Co [Fm-3m], B step (close-packed, with a triangular microfacet) on the (111) surface, unreconstructed, one layer high, from the vicinal (331) surface with terraces 5.0 Å wide; PBEsol; drop in ledge energy per repeat length on geometry optimization 38 meV; total coordination deficit per step period relative to the terraces (r_cut = 2.94 Å) 2; period along the step edge 2.45 Å; height difference between adjacent terraces 2.00 Å